Simulation summary

Task: estimate the PBEsol result for Mg2Pd5Au5 (C2/m, monoclinic).
Answer: cell volume per atom 15.7 Å^3/atom

Task: estimate the PBEsol+D3(BJ) result for rock-salt SrTe (Fm-3m).
Answer: cell volume per atom 34.5 Å^3/atom

Task: estimate the HSE06 result for the (010) surface plane of Nb3Pd (Cmmm, orthorhombic) (film thickness 6.6 Å).
Answer: computed E_g 0.00 eV

Task: estimate the PET-MAD-S 1.6 (machine-learned potential) result for ordered CaGa2Sn0.75Ge0.25 (I4/mmm, tetragonal).
Answer: cell volume per atom 21.7 Å^3/atom

Task: estimate the HSE06 result for Eu replacing Gd (Eu_Gd) in GdNbO4 (C2/c, monoclinic) (substitution level 1/4) (remark: doubtful: it includes the strain energy of another functional's geometry).
Answer: energy of substitution 1.43 eV

Task: estimate the optPBE-vdW result for the (10-10) surface of U2Co3Si (P63/mmc) (13.1 Å film).
Answer: work function φ 3.65 eV

Task: estimate the r²SCAN+D4 result for P replacing Se (P_Se) (site 3 of 5) in ordered In0.125Ga0.875Te0.375Se0.625 (P3m1, trigonal) (substitution level 1/15).
Answer: energy of substitution 1.42 eV

Q: What does GAM give for NbV7B8 (C2, monoclinic)?
A: The density of states N(E) averaged over approximately E_F ± 0.4 eV is 0.358 states/eV per atom.

Q: What does SCAN+rVV10 give for a 2D slab of Cu2CrSe4?
A: The ionization potential (IP) is 5.12 eV.

Task: estimate the HSE06 result for TaW3Mo (Fmm2, orthorhombic).
Answer: computed E_g 0.00 eV

Q: What does PBEsol give for Hg replacing Au (Hg_Au) in AuCuIn2Te4 (I-42m, tetragonal) (substitution level 1/5) (remark: doubtful)?
A: The energy of substitution is 0.03 eV.

Task: estimate the r2SCAN result for the (100) surface of AcHO2 (P21) (12.7 Å film).
Answer: ionization potential (IP) 4.64 eV